According to DFT (LDA), orthorhombic Cu₃GaS₆ (space group Cmmm) has a density of states within about 0.2 eV of the Fermi level of 0.584 states/eV per atom.

At the SCAN+rVV10 level, Ba2AlO4 (space group I4/mmm) (on the lattice of Ba2InO4) shows a density of states within about 0.2 eV of the Fermi level of 0.933 states/eV per atom.

According to DFT (LDA), Co4Ru5 (space group I4/mmm) (+2% uniaxial strain along [110], other dimensions held) has a density of states within about 0.2 eV of the Fermi level of 1.282 states/eV per atom.

At the DFT (r2SCAN) level, monoclinic SnReSe₄ (space group C2/m) shows a density of states within about 0.2 eV of the Fermi level of 0.415 states/eV per atom, a spin polarisation near the Fermi level of 36.25 % and a largest spin moment on one atom of 1.867 μB.

At the DFT (r2SCAN) level, cubic PtLi₇ (space group Fm3̄m) ((001) plane strained biaxially by +2%) (remark: doubtful: the k-mesh, or the interpolation on it, may be too coarse) shows a density of states within about 0.2 eV of the Fermi level of 0.334 states/eV per atom.

According to DFT (PBEsol), cubic La₃InO (space group Pm3̄m) (in the unit cell of Gd₃InO) has a density of states within about 0.2 eV of the Fermi level of 0.568 states/eV per atom.

At the DFT (LDA) level, tetragonal Ta₂NbRu₃ (space group P4/mmm) (10 GPa) shows a density of states within about 0.2 eV of the Fermi level of 0.736 states/eV per atom.

At the TM level, rhombohedral Ti₂CoNiSi₂ (space group R3m) ((0001) plane strained biaxially by +2%) (remark: doubtful: the average over energy may be far from the value at the Fermi level itself, and can even change the other way) shows a density of states within about 0.2 eV of the Fermi level of 0.689 states/eV per atom.

At the DFT (r2SCAN) level, monoclinic CaLa₂Ni₄Ga₂ (space group C2/m) (strained +2.25% in shear between [001] and [010]) shows a density of states within about 0.2 eV of the Fermi level of 0.596 states/eV per atom, an energy relative to the unstrained cell of 1.213 meV/atom and a shear stress of 0.886 GPa.

At the AM05 level, rhombohedral MgZnIn₂ (space group R3̄m) (in the unit cell of AgZnIn₂) (remark: doubtful: the k-mesh, or the interpolation on it, may be too coarse) shows a density of states within about 0.2 eV of the Fermi level of 0.303 states/eV per atom.

According to DFT (r2SCAN), orthorhombic Mo₂Co₃Al (space group Cmmm) (in the unit cell of Ti₂Co₃Al) has a density of states within about 0.2 eV of the Fermi level of 1.079 states/eV per atom.

According to r2SCAN+D3(BJ), trigonal HfTaSe₄ (space group P3̄m1) ((0001) plane strained biaxially by +1%) has a density of states within about 0.2 eV of the Fermi level of 0.399 states/eV per atom, an energy relative to the unstrained cell of 2.080 meV/atom and a mean in-plane stress, positive in tension of 1.513 GPa.

According to DFT (PBEsol), monoclinic CaIn₄As₂ (space group C2/m) has a density of states within about 0.2 eV of the Fermi level of 0.377 states/eV per atom.

At the DFT (r2SCAN) level, tetragonal Ti₂ZnGa (space group P4/mmm) (+3.6% (001) biaxial strain, out-of-plane dimension fixed) shows a density of states within about 0.2 eV of the Fermi level of 0.851 states/eV per atom, an energy relative to the unstrained cell of 27.73 meV/atom and a mean in-plane stress, positive in tension of 8.039 GPa.

At the DFT (r2SCAN) level, orthorhombic Hf₃CdC (space group Cmcm) shows a density of states within about 0.2 eV of the Fermi level of 0.486 states/eV per atom.

According to MGGAC, orthorhombic Zr₃Ir₂Cu (space group Cmmm) has a density of states within about 0.2 eV of the Fermi level of 0.545 states/eV per atom.

At the DFT (r2SCAN) level, trigonal Sn₄CGe₃ (space group P3m1) (strained +5.4% in shear between [0001] and [11̄00]) shows a density of states within about 0.2 eV of the Fermi level of 0.225 states/eV per atom, an energy relative to the unstrained cell of 6.446 meV/atom and a shear stress of 1.563 GPa.

According to DFT (LDA), orthorhombic NiAl₃ (space group Pmmm) (-2.4% (010) biaxial strain, out-of-plane dimension fixed) has a density of states within about 0.2 eV of the Fermi level of 0.396 states/eV per atom and a mean Fermi velocity of 7.350 10⁵ m/s.

At the DFT (PBEsol) level, CeTi2B2 (space group I4/mmm) shows a density of states within about 0.2 eV of the Fermi level of 1.194 states/eV per atom.

At the DFT (LDA) level, tetragonal Cd₂HgSe₃ (space group I4/mmm) shows a density of states within about 0.2 eV of the Fermi level of 0.381 states/eV per atom.

At the DFT (PBEsol) level, PdTe (space group Fm-3m) shows a density of states within about 0.2 eV of the Fermi level of 0.607 states/eV per atom, a mean Fermi velocity of 9.554 10⁵ m/s, a shear modulus (Hill average) of 22.05 GPa, a Young's modulus (Hill average) of 62.12 GPa, an energy relative to the P63/mmc structure of 94.18 meV/atom and a Poisson's ratio (Hill average) of 0.409.

At the DFT (PBEsol) level, RuAg3Co2 (space group P3m1) shows a density of states within about 0.2 eV of the Fermi level of 0.919 states/eV per atom, a spin polarisation near the Fermi level of -26.21 % and a largest spin moment on one atom of 1.722 μB.

At the HSEsol level, cubic Mg₇Sn (space group Fm3̄m) ((001) plane strained biaxially by +2%) shows a density of states within about 0.2 eV of the Fermi level of 0.308 states/eV per atom.

At the rev-vdW-DF2 level, 1T-TiS2 (space group P-3m1) (+1.5% shear strain between [1-100] and [11-20]) shows a density of states within about 0.2 eV of the Fermi level of 0.180 states/eV per atom, a mean Fermi velocity of 2.932 10⁵ m/s, an energy relative to the unstrained cell of 0.745 meV/atom and a shear stress of 0.854 GPa.